{"compound": "Ni4LaGe2", "space_group": "I4/mcm, tetragonal", "system": "(101) facet, 13.1 Å film", "method": "PBEsol", "surface energy σ [J m-2]": 1.64}
{"compound": "Cu3Au-type Cu3Pt", "system": "bismuth-on-platinum substitution, 1 in 8", "method": "r2SCAN", "a-axis lattice constant [angstrom]": 3.715, "⟨d⟩ from the doped site to its 12 NNs [angstrom]": 2.714, "change in average atomic volume [%]": 2.626}
{"compound": "SnW2NbS8", "space_group": "P3m1, trigonal", "method": "r2SCAN", "density of states N(E) averaged over approximately EF ± 0.4 eV [states/eV per atom]": 0.226}
{"compound": "Rh6BaGe4", "space_group": "P-6m2, hexagonal", "method": "HSE12s", "density of states N(E) averaged over approximately EF ± 0.4 eV [states/eV per atom]": 0.305}
{"compound": "BaSrSiO4", "space_group": "P21/m", "system": "neutral Sr vacancy, 28-atom cell, from the pure elements", "method": "PBEsol", "defect formation energy [eV]": 8.72}
{"compound": "BiAgCaSr", "space_group": "F-43m, cubic", "system": "neutral bismuth-on-calcium antisite defect, 32-atom cell", "method": "r2SCAN", "remark": "doubtful", "total magnetic moment per cell [Bohr magnetons]": 1.086}
{"compound": "Mn3ZnO7", "space_group": "R-3, rhombohedral", "system": "neutral manganese-on-zinc antisite defect, 44-atom cell, from the pure elements", "method": "r2SCAN", "remark": "not the ground state", "defect formation energy [eV]": -0.66}
{"compound": "W2S3Te", "space_group": "C2/m", "method": "rev-vdW-DF2", "directionally averaged hole effective mass (harmonic mean) [m_0]": 0.859}
{"compound": "HfMgAs2", "space_group": "R-3m, rhombohedral", "system": "(11-20) facet, 7.6 Å film", "method": "r2SCAN", "theoretical lowest direct band-gap energy E_dir [eV]": 0.573}
{"compound": "Fe3Al2B2", "space_group": "Cmmm", "system": "(100) surface, 7.2 Å film", "method": "SevenNet-0 (machine-learned potential)", "surface energy σ [J m-2]": 2.60}
{"compound": "Ga5HfMg2", "space_group": "C2/m, monoclinic", "system": "silicon-on-gallium substitution (next to 8 Ga and 4 Hf), 1 in 20", "method": "r2SCAN", "a-axis lattice constant [angstrom]": 5.643, "b [angstrom]": 5.639, "unit-cell edge length c [angstrom]": 9.110, "⟨d⟩ from the doped site to its 12 NNs [angstrom]": 2.890, "change in average atomic volume [%]": -0.456}
{"compound": "LaRu2In2B", "space_group": "P4/mmm", "system": "neutral Ru vacancy, 24-atom cell", "method": "PBEsol", "density of states N(E) averaged over approximately EF ± 0.4 eV [states/eV per atom]": 0.515}
{"compound": "InSc4GeC2", "space_group": "P-6m2, hexagonal", "method": "r2SCAN", "a-axis lattice constant [angstrom]": 3.334, "unit-cell edge length c [angstrom]": 14.63, "density [g/cm3]": 4.614, "average nearest-neighbor distance [angstrom]": 2.486, "separation of the closest pair of atoms [angstrom]": 2.274}
{"compound": "TaNa2CsS4", "space_group": "I-42m, tetragonal", "system": "(100) facet, 14.4 Å film", "method": "TM", "electron affinity [eV]": 3.45}
{"compound": "CoCuS2", "space_group": "R-3m, rhombohedral", "system": "(11-20) facet, 14.9 Å film", "method": "HISS", "remark": "doubtful: it includes the strain energy of another functional's geometry", "surface energy σ [J m-2]": 0.96}
{"compound": "TbB2", "system": "(11-20) film, about 8 Å thick, with Lu for the outermost Tb", "method": "PBEsol", "density of states N(E) averaged over approximately EF ± 0.2 eV [states/eV per atom]": 1.224, "spin polarization P close to the Fermi level [%]": -72.61, "largest atomic spin magnetic moment [Bohr magnetons]": 6.053}
{"compound": "Pb8S6SeTe", "space_group": "P2/m, monoclinic", "system": "bismuth-on-lead substitution (site 3 of 4), 1 in 16", "method": "N12", "remark": "doubtful: it includes the strain energy of another functional's geometry", "substitution energy [eV]": 0.83}
{"compound": "ZnMg5", "space_group": "P-6m2, hexagonal", "system": "(11-20) facet, 6.3 Å film", "method": "HSE06", "remark": "doubtful: it includes the strain energy of another functional's geometry", "surface energy σ [J m-2]": 0.75}
{"compound": "MoW2Ta3", "space_group": "Pm, monoclinic", "method": "HSE06", "density of states N(E) averaged over approximately EF ± 0.4 eV [states/eV per atom]": 0.637}
{"compound": "HfMn3Pt12", "space_group": "P4/mmm", "system": "neutral Mn-on-Pt antisite (site 4 of 5), 32-atom cell, from the pure elements", "method": "PBEsol", "defect formation energy [eV]": 0.77}
{"compound": "Na2KCsTe2", "space_group": "P4mm, tetragonal", "system": "neutral interstitial potassium, 24-atom cell", "method": "r2SCAN", "largest host-atom relaxation distance [angstrom]": 0.505}
{"compound": "ZrCuP2", "space_group": "P4/nmm, tetragonal", "system": "(100) facet, 7.1 Å film", "method": "MS-B86bl", "density of states N(E) averaged over approximately EF ± 0.2 eV [states/eV per atom]": 0.321}
{"compound": "SnGe2Si4", "space_group": "R3m, rhombohedral", "system": "neutral silicon vacancy (site 2 of 8), 42-atom cell", "method": "HSE06", "theoretical energy gap between occupied and unoccupied states [eV]": 0.000}
{"compound": "Ni5Pd2Co", "space_group": "Immm, orthorhombic", "method": "PBEsol", "softest optical mode frequency at q = 0 (negative if unstable) [cm⁻¹]": 92.88}